DFT results

intermediate of the gas-phase ligand exchange Ir(acac)(cod) + Al(CH3)2Cl → Ir(cod)Cl + Al(acac)(CH3)2, singlet, with both the old and the new bonds; acac: acetylacetonate, cod: 1,5-cyclooctadiene by ωB97M-V//ωB97X-D3(BJ) (remark: not checked against measurements) => enthalpy at 298 K relative to the separated reactants -92.7 kJ/mol
product complex (PC) for the ligand exchange Al(C2H5)2Cl(g) + Zn(C2H5)2(g) → Al(C2H5)3(g) + Zn(C2H5)Cl(g), singlet by ωB97M-V//ωB97X-D3(BJ) (remark: not checked against measurements) => enthalpy at 298 K relative to the separated reactants -64.2 kJ/mol
product complex (PC) for the ligand exchange HfF4(g) + GeH4(g) → HfHF3(g) + GeH3F(g), singlet by PW6B95-D3(BJ)//ωB97X-D3(BJ) (remark: not checked against measurements) => enthalpy at 298 K relative to the separated reactants 99.4 kJ/mol
pre-reaction complex of the gas-phase silylation MoI4 + SiH2Cl2 → Mo(SiHCl2)I3 + HI, triplet by r2SCAN-D4//ωB97X-D3(BJ) (remark: not checked against measurements) => enthalpy at 298 K relative to the separated reactants -4.4 kJ/mol
reactant complex of the gas-phase reaction Si(CH3)2(N(CH3)2)2 + Si(OH)3(Si(OH)3) → Si(CH3)2(N(CH3)2)(Si(OH)3) + Si(OH)3(N(CH3)2), singlet; second reactant: a molecular model of an oxygen vacancy, which is an Si-Si bond; surface modeled: silica by PW6B95-D3(BJ)//ωB97X-D3(BJ) (remark: not checked against measurements) => enthalpy at 298 K relative to the separated reactants -42.3 kJ/mol
pre-reactive complex for the protonolysis reaction Nb(CH3)3Cl2 + CH3OH → Nb(CH3O)(CH3)3Cl + HCl in the gas phase, singlet by PW6B95-D3(BJ)//ωB97X-D3(BJ) (remark: not checked against measurements) => enthalpy at 298 K relative to the separated reactants -23.9 kJ/mol
reactant complex of the gas-phase abstraction Rh(Me-amd)(CO)2 + CH3 → Rh(CH3NC(CH3)NCH2)(CO)2 + CH4, doublet; Me-amd: N,N'-dimethylacetamidinate by PBE0-D3(BJ)//ωB97X-D3(BJ) (remark: not checked against measurements) => enthalpy at 298 K relative to the separated reactants 5.5 kJ/mol
reactant adduct in the vapor-phase ligand-exchange step Mo(CH2CHCH2)4 + Zn(C2H5)2 → Mo(CH2CHCH2)3(C2H5) + Zn(CH2CHCH2)(C2H5), singlet by PW6B95-D3(BJ)//ωB97X-D3(BJ) (remark: not checked against measurements) => enthalpy at 298 K relative to the separated reactants -23.3 kJ/mol
reactant complex of the gas-phase ligand exchange Cu(P(CH3)3)Cp + Al(CH3)3 → Cu(P(CH3)3)(CH3) + Al(CH3)2Cp, singlet by PW6B95-D3(BJ)//ωB97X-D3(BJ) (remark: not checked against measurements) => enthalpy at 298 K relative to the separated reactants -49.2 kJ/mol
intermediate of the gas-phase ligand exchange Mo(CH2CHCH2)Cp(CO)2 + BCl3 → MoCpCl(CO)2 + BCl2CH2CHCH2, singlet, with both the old and the new bonds by r2SCAN-D4//ωB97X-D3(BJ) (remark: not checked against measurements) => enthalpy at 298 K relative to the separated reactants -21.7 kJ/mol
Al(CH3)3···Br pre-reaction complex for gas-phase abstraction leading to Al(CH2)(CH3)2 + HBr, doublet by PBE0-D3(BJ)//ωB97X-D3(BJ) (remark: not checked against measurements) => enthalpy at 298 K relative to the separated reactants -139.3 kJ/mol
reactant complex of the gas-phase ligand exchange Co(tmeda)Cl2 + SiH3N(CH3)2 → Co(N(CH3)2)(tmeda)Cl + SiH3Cl, quartet; tmeda: tetramethylethylenediamine by PBE0-D3(BJ)//ωB97X-D3(BJ) (remark: not checked against measurements) => enthalpy at 298 K relative to the separated reactants -28.1 kJ/mol
the product complex of the gas-phase reaction MoH2Cp2 + SiH(NH2)3 → MoH3Cp + Si(NH2)3(cyclo[CHCHCHCHCH]), singlet; second reactant: a molecular model of a hydride on nitride; surface modeled: silicon nitride by PW6B95-D3(BJ)//ωB97X-D3(BJ) (remark: not checked against measurements) => enthalpy at 298 K relative to the separated reactants 70.2 kJ/mol
reactant complex of the gas-phase ligand exchange Cu(acac)2 + SiH2I2 → Cu(acac)I + SiH2IOC(CH3)(CHC(CH3)(O)), doublet; acac: acetylacetonate by r2SCAN-D4//ωB97X-D3(BJ) (remark: not checked against measurements) => enthalpy at 298 K relative to the separated reactants -24.0 kJ/mol
product complex of the gas-phase ligand exchange Hf(N(CH3)2)4 + AlH(CH3)2 → HfH(N(CH3)2)3 + Al(N(CH3)2)(CH3)2, singlet by PBE0-D3(BJ)//ωB97X-D3(BJ) (remark: not checked against measurements) => enthalpy at 298 K relative to the separated reactants -158.9 kJ/mol
reactant adduct in the vapor-phase ligand-exchange step WH3Cl3 + AlH3 → WH4Cl2 + AlH2Cl, singlet by r2SCAN-D4//ωB97X-D3(BJ) (remark: not checked against measurements) => enthalpy at 298 K relative to the separated reactants -125.6 kJ/mol